Simulation summary

* rhombohedral CaIr2RhAl4 (space group R-3m, No. 166): PET-OMat-S (machine-learned potential) bulk modulus 92 GPa
* orthorhombic SrNiAl2 (space group Cmcm, No. 63): PET-OMat-S (machine-learned potential) bulk modulus 57 GPa
* LuCl2Br (space group C2/m): r2SCAN+D3(BJ) bulk modulus 16 GPa
* In2GaP3 (space group Cm): GGA-PBEsol bulk modulus 71 GPa
* rock salt InSe: r²SCAN bulk modulus 58 GPa [experiment: bulk modulus = 51.2 GPa (rock-salt, high-pressure phase, extrapolated to zero pressure, powder XRD)]
* tetragonal Ca3Ni4Si4N3 (space group I4/mmm, No. 139): MACE-MPA-0 (machine-learned potential) bulk modulus 91 GPa
* cubic TaNbWRu (space group F-43m, No. 216): GGA-PBEsol bulk modulus 263 GPa
* cubic BaIn2O4 (space group Fd-3m, No. 227): GGA-PBEsol bulk modulus 118 GPa
* monoclinic MgCd2Zn5O8 (space group Pm, No. 6): SevenNet-l3i5 (machine-learned potential) bulk modulus 119 GPa
* tetragonal Ta4NiPt (space group I422, No. 97): GGA-PBEsol bulk modulus 243 GPa
* Li2PdI6 (space group P-31m): rev-vdW-DF2 bulk modulus 14 GPa
* hexagonal BaBrI (space group P-62m, No. 189): r²SCAN bulk modulus 28 GPa
* monoclinic Mn5Fe5Ga2 (space group C2/m, No. 12): GGA-PBEsol (remark: doubtful) bulk modulus 197 GPa
* Cs2CaI4 (space group I4/mmm): GGA-PBEsol bulk modulus 13 GPa
* tetragonal CrCoPt2 (space group I4/mmm, No. 139): SevenNet-0 (machine-learned potential) (remark: not the ground state) bulk modulus 183 GPa
* monoclinic Ca2ScAl2Se6 (space group C2, No. 5): r²SCAN bulk modulus 52 GPa
* triclinic Mg4ZrTi3O12 (space group P-1, No. 2): GGA-PBEsol bulk modulus 187 GPa
* Ga4AlN3P2 (space group C2): PET-OMat-S (machine-learned potential) bulk modulus 117 GPa
* tetragonal TiBi4 (space group P4/mcc, No. 124): PET-OMat-S (machine-learned potential) (remark: doubtful: it relaxed to a cell whose proportions differ from the given one's by over 8%) bulk modulus 31 GPa
* tetragonal Zr2Nb2CN (space group P4mm, No. 99): HSE06 bulk modulus 201 GPa
* tetragonal BaMgAg2In (space group I-4m2, No. 119): PET-MAD-S 1.6 (machine-learned potential) bulk modulus 47 GPa
* monoclinic BaHBrCl (space group Pm, No. 6): r²SCAN bulk modulus 30 GPa
* Ti3Nb2Ru5 (space group P4/mmm): PET-OMat-S (machine-learned potential) bulk modulus 215 GPa
* Cs2MgFeH6 (space group P-3m1): HSE06 bulk modulus 22 GPa